DFT results

At the HSE12s level, the (11-20) face of RbHS (rubidium hydrosulfide) (R3m) (10.3 Å thick layer) (remark: doubtful: it includes the strain energy of another functional's geometry) shows a surface energy σ of 0.18 J/m².
At the DFT (PBEsol) level, the (10-10) surface of Fe2Co (P-3m1) (13.7 Å film) shows a surface energy σ of 3.03 J/m².
According to r2SCAN+rVV10, Ag1 Hf1 Zn1(110) surface (I4mm) (10.8 Å thick layer) (remark: doubtful: it includes the strain energy of another functional's geometry) has a surface energy σ of 1.69 J/m².
According to BEEF-vdW, ordered In₀.₈Ga₀.₂As₀.₂Sb₀.₈(100) surface (I-4m2) (6.7 Å thick layer) (remark: doubtful: it includes the strain energy of another functional's geometry) has a surface energy σ of 0.43 J/m².
At the WC level, the (101) surface of Pd5Cu4 (I4/mmm) (6.7 Å film) (remark: doubtful: it includes the strain energy of another functional's geometry) shows a surface energy σ of 2.02 J/m².
At the DFT (r2SCAN) level, the (100) face of HgSe (mercury selenide) (Pmn2₁) (3.9 Å thick layer) shows a surface energy σ of 0.07 J/m².
At the PET-MAD-S 1.6 (machine-learned potential) level, Pb3 Se4 Sn1(010) surface (C2/m) (6.4 Å thick layer) shows a surface energy σ of 0.55 J/m².
At the TM level, Mg1 N2 Zr1(001) surface (Pnma) (11.1 Å thick layer) (remark: doubtful: it includes the strain energy of another functional's geometry) shows a surface energy σ of 1.62 J/m².
According to vdW-DF3-opt1, the (010) surface of Au2GeBi2 (P-1) (6.0 Å film) (remark: doubtful: it includes the strain energy of another functional's geometry) has a surface energy σ of 0.54 J/m².
At the hybrid DFT (HSE06) level, the (010) surface of CsK2Br3 (Immm) (10.3 Å film) shows a surface energy σ of 0.08 J/m².
According to DFT (PBEsol), N1 Sn1 Ti2(11-20) surface (R3m) (9.2 Å thick layer) has a surface energy σ of 1.71 J/m².
At the DFT (LDA) level, the (001) surface of ZrGe3 (Cmcm) (11.5 Å film) (remark: doubtful: it includes the strain energy of another functional's geometry) shows a surface energy σ of 1.21 J/m².